Calculated properties

Task: estimate the r2SCAN+rVV10 result for the etch step (*N)2(*NH)SnF + HF(g) + H2O(g) → (*N)2SnF2···*NH2 + H2O(g) (HF adding across the Sn-N back bond (to *NH), with H2O as the proton's relay; Sn in place of the reacting Si atom) on NH2/NH-terminated β-Si3N4(0001) (6.0 NH2/nm², 6.0 NH/nm²) (1.50 nm² surface cell).
Answer: theoretical HOMO–LUMO gap of the thin slab before the step, including surface states 3.62 eV, theoretical HOMO–LUMO gap of the thin slab at the transition state, including surface states 3.68 eV and theoretical band gap E_g of the thin slab after reaction (surface states included, any gas-phase product removed) 3.70 eV

Task: estimate the HSE06-D3(BJ)//r2SCAN+rVV10 result for the reaction Al(CH3)3(g) → Al(CH3)2* + CH3* (dissociative adsorption) at the two atoms of one dimer (bare Si and bare Si) on otherwise chlorine-terminated Si(001)-2×1 surface (2.36 nm² supercell) (remark: its k-points omit Γ, so the gap may be too wide).
Answer: theoretical HOMO–LUMO gap of the thin slab before reaction (including surface states) 1.56 eV, vacuum-referenced highest occupied level of the unreacted slab -6.31 eV, energy of the slab's lowest unoccupied state relative to the vacuum level before reaction -4.75 eV and theoretical gap between the highest occupied and lowest unoccupied levels of the thin slab bearing the adsorbed products (surface states included) 2.28 eV

Q: What does HSE06-D3(BJ)//r2SCAN+rVV10 give for the reaction MeOH → OMe* + H* (dissociative adsorption) on adsorbate-free α-quartz SiO2(0001) slab capped by siloxane linkages (1.44 nm² supercell) (remark: one edge is a state of the slab's back; the saddle covers only part of the step; the saddle may be that of another motion)?
A: The theoretical HOMO–LUMO gap of the thin slab at the TS (including surface states) is 6.64 eV.